crystal  symmetry  system  method  remark  result
hydroxylated α-cristobalite SiO$_2$(101) (single silanols, 4.9 OH/nm²)  -  loss peak (mostly the bend of CH bonded to two C and Ru) in the infrared difference spectrum (after less before, reacting groups only, field normal to the surface, 20 cm-1 line width) of the step O-Ru(C5H5)(CO)2* + H2O → O-Ru(OH)(CO)2* + CpH (earlier: RuCpEt(CO)2 binds at O-H and loses Et as C2H6), computational cell 1.6 nm² in area  r2SCAN+rVV10  such values missed their lab check in r2SCAN+rVV10; the product may have lower forms  harmonic frequency ω 1449 cm⁻¹
zincite (ZnO)  -  vacancy–Ag defect pair ($\mathrm{V_{Zn}}$–$\mathrm{Ag_{Zn}}$), charge 0, spin 1/2, about Cs symmetry, nucleus: Zn with 4 O at 1.97 to 1.98 Å, 2.99 Å from the atom with the most spin  DD-PBE0 on HSE06 geometries  -  zinc-67 nuclear quadrupole coupling constant (NQCC) -0.70 MHz; atomic spin population (Voronoi partitioning) -0.003 electrons
amorphous Ga-Zn oxide (Ga:Zn = 2:1)  -  O atom (of a hydroxyl; neighbours Ga at 1.90 Å (which has 3 O), Zn at 1.95 Å (4 O); H at 0.988 Å; 0.99 Å from the defect) at interstitial H (charge -1; as a hydroxyl; nearest metals Ga at 2.3 Å, Zn at 2.5 Å, Ga at 2.7 Å, Zn at 2.8 Å and Ga at 2.9 Å)  LAK on r2SCAN geometries  such values missed their lab check; a learned potential made the glass; metals trap two of the electrons  ¹⁷O C_Q 5.87 MHz; η$_Q$ 0.79
gas-phase dissociative electron attachment e⁻ + Te(OH)(OtBu) → Te(OH)⁻ + OtBu  -  -  B2GP-PLYP-D3(BJ)//ωB97X-D3(BJ)  not checked against measurements  thermochemical reaction threshold ΔE(0 K) 0.77 eV
a-In–Ga–Zn–O with cation ratio In:Ga:Zn = 2:1:3  -  metal with a share of the trapped electrons at an O vacancy (charge 0)  LAK on r2SCAN geometries  such values missed their lab check; a learned potential made the glass; some sites may ionize in a larger cell  ⁷¹Ga nuclear quadrupole coupling constant C_Q (mean absolute value, 7 sites with Ga in that position) 18.5 MHz; smallest absolute ⁷¹Ga NQCC (C_Q) across 7 sites where that atom is Ga 12.3 MHz; maximum magnitude of C_Q(⁷¹Ga) over 7 such Ga sites 26.1 MHz; 1σ spread in the absolute ⁷¹Ga quadrupole coupling constant C_Q across 7 sites where the atom is Ga 5.2 MHz
initially bare Au(100), after adsorbing 8.9 I per nm²  -  reaction I(g) → I(surface), 1.34 nm² cell  r2SCAN+rVV10  this method missed its lab check; a rebuilt layer, which a real surface needn't reach  coverage-averaged reaction energy, 0 → this coverage -2.04 eV
amorphous In-Ga oxide (In:Ga = 1:1)  -  In atom (bonded to 4 O; 3.81 Å from the defect) at an O vacancy holding two H (charge 0; as two H on metals; the missing O was bonded to 2 In and 2 Ga; nearest metals Ga at 2.2 Å, Ga at 2.2 Å, In at 2.3 Å, In at 2.8 Å and In at 3.4 Å)  LAK on r2SCAN geometries  such values missed their lab check, which had only other elements; a learned potential made the glass; the sign means little, as η is near 1  ¹¹⁵In C_Q 228 MHz
diamond cubic Si  Fd$\bar{3}$m  Pt–Ga defect pair ($\mathrm{Pt_{Si}}$–$\mathrm{Ga_{Si}}$), charge-state-specific ground-state geometry  DFT (r2SCAN)  -  E(+/0) - E$_{VBM}$ 0.31 eV; shift per unit pressure of the (+1/0) defect level measured from the valence band edge, E$_T$ − E$_V$ 1 meV/GPa; d[E$_C$ − ε(+1/0)]/dP -18 meV/GPa
the third transition state in the aqueous cleavage of the Si-N bond of Si(CH3)(NH2)2-NHSiH3 (a cluster model of SiCN) by HF with H3PO4  -  3 further explicit waters, etchant at 1 mol/L, its parts already together, associative path; at this point: Si-O forms and H transfer  B3LYP-D4/C-PCM  -  distance between the central Si and the leaving N 1.900 Å; absolute value of the imaginary frequency 90 cm⁻¹; internuclear distance of the nascent Si–O bond 3.113 Å; bond angle between the attacking and departing groups 85 degrees
monoclinic HfO$_2$($\bar{1}$11), OH-terminated with 2.3 terminal and 2.3 bridging groups per nm², where F substitutes for OH at 3.1 per nm²  -  recoil ejection of HfF from the surface, 22.49 eV recoil along the outward surface normal applied to HfF as a unit, bridging ligands included, 6 Hf-O and 1 F-Hf surface bonds, Hf 2.66 Å beneath the topmost atom, 1.31 nm² supercell, T = 0 K, single MD trajectory, fragment taken as the kicked atoms with any ligands carried along, less any that detached  r2SCAN molecular dynamics  may be off, as the trajectory didn't conserve energy well  out-of-plane kinetic energy of the departing fragment at 259.3 fs 2.35 eV
rutile GeO$_2$, clean (110) surface  -  ordered monolayer of the amine C6H7N (R-NH2 → RNH2*, R = phenyl), 4.2 × 10¹⁴ molecules/cm², 3 per cell  rev-vdW-DF2  this kind of calculation missed its lab check; sensitive to the slab's thickness; such changes were mostly too negative; not every molecule is bonded to the surface  ΔΦ (vacuum level shift, no band bending) -2.42 eV
interstitial O near the SiO$_2$/Al$_{0.25}$Ga$_{0.75}$N interfaces on both polar faces  -  5.1 Å into the Al0.25Ga0.75N from interface 2, the N face, (000-1), of Al0.25Ga0.75N against SiO2, bonded to 2 Al + 2 Ga at charge +2, bonded to 3 Al at charge -2  TASK  one site in one model; not converged with the cell's size; the same calculation in HSE06 missed its lab check  spacing of the (q/q−1) and (q+1/q) charge transition levels, U_eff = ε(q/q−1) − ε(q+1/q), at q = -1 -1.10 eV